Simulation summary

| Crystal | Space group | Method | Volume per atom [Å³/atom] |
|---|---|---|---|
| Pb4Sn2SeSTe4 | C2 | DFT-HSE06 | 31.8 |
| In4BPSb4 | R3m | DFT-PBEsol | 29.3 |
| NaLiSc2Se4 | I-4 | DFT-r2SCAN | 28.6 |
| MgNi2Ga | P4/mmm | DFT-PBEsol | 12.8 |